- barium bismuth niobium oxide (Ba2BiNbO6) in #148, (11-20)-oriented surface: r²SCAN ionization potential (IP) 5.65 eV
- Ge2P2Se5(0001) surface in #164: r²SCAN+rVV10 ionization potential (IP) 5.11 eV
- tin vanadium oxide (SnV4O12) in #5, (100)-oriented surface: r²SCAN ionization potential (IP) 8.80 eV
- SrCa(O2)2(10-1) surface in #5: r²SCAN ionization potential (IP) 4.73 eV